Calculated properties

crystal  space group  case  functional  remark  calculated band gap [eV]
AlN  -  2D form  WC  -  2.99
Ga₄Al₃Sb₇  R3m, no. 160  -  r2SCAN meta-GGA  -  0.74
NaMgP  P63mc  +2.25% biaxial strain in the (0001) plane  GW (G0W0 from LDA)  -  1.63
InGaPAs  R3m, no. 160  (0001) plane strained biaxially by +1%  HSE06@PBE  doubtful: a single step from semilocal orbitals may not be sound here  0.47